{"compound": "bixbyite indium(III) oxide", "space_group": "Ia-3", "system": "Cr_In defect, charge +1, spin 1, on the In site with 6 O at a mean 2.19 Å, about C2 symmetry, nucleus: In with 6 O at 2.13 to 2.26 Å, 3.33 Å from the atom with the most spin, mean of 2 alike", "method": "DD-PBE0 on HSE06 geometries", "remark": "the sign means little, as η is near 1", "quadrupole coupling eQVzz/h of ¹¹⁵In [MHz]": 96.8}
{"compound": "IGZO (InGaZnO4)", "space_group": "P2/m", "system": "F_i-Al_Ga pair, Ga and Zn ordered in rows, charge 0, spin 1/2, about C1 symmetry, nucleus: In with 6 O at 2.14 to 2.25 Å, 4.94 Å from the atom with the most spin", "method": "DD-PBE0 on HSE06 geometries", "remark": "the sign means little, as η is near 1", "quadrupole coupling eQVzz/h of ¹¹⁵In [MHz]": -169}